Simulation summary

According to binary-encounter-Bethe (BEB) theory on G0W0 levels//ωB97X-D3(BJ), gaseous In(vinyl)3 (name: trivinylindium) (remark: not checked against measurements) has an electron-impact TICS at 10 eV of 0.122 Å², an electron-impact TICS at 12 eV of 1.49 Å², an electron-impact TICS at 15 eV of 3.89 Å², an electron-impact TICS at 20 eV of 8.31 Å², an electron-impact TICS at 30 eV of 14.6 Å² and an electron-impact TICS at 50 eV of 19.6 Å². At the binary-encounter-Bethe (BEB) theory on G0W0 levels//ωB97X-D3(BJ) level, gaseous IrS (name: iridium monosulfide) (remark: not checked against measurements) shows an electron-impact TICS at 10 eV of 0.385 Å², an electron-impact TICS at 12 eV of 1.45 Å², an electron-impact TICS at 15 eV of 3.40 Å², an electron-impact TICS at 20 eV of 5.97 Å², an electron-impact TICS at 30 eV of 9.00 Å² and an electron-impact TICS at 50 eV of 10.9 Å². According to binary-encounter-Bethe (BEB) theory on Hartree-Fock orbitals with an ωB97M-V threshold, gaseous SiCpF2 (name: (cyclopentadienyl)difluorosilicon) (remark: not checked against measurements) has an electron-impact TICS at 10 eV of 0.344 Å² and an electron-impact TICS at 12 eV of 1.01 Å². According to binary-encounter-Bethe (BEB) theory on G0W0 levels//ωB97X-D3(BJ), gaseous PhCF3 (name: trifluoromethylbenzene) (remark: not checked against measurements) has an electron-impact TICS at 10 eV of 0.0398 Å², an electron-impact TICS at 12 eV of 0.603 Å², an electron-impact TICS at 15 eV of 1.78 Å², an electron-impact TICS at 20 eV of 4.88 Å², an electron-impact TICS at 30 eV of 10.4 Å² and an electron-impact TICS at 50 eV of 15.7 Å².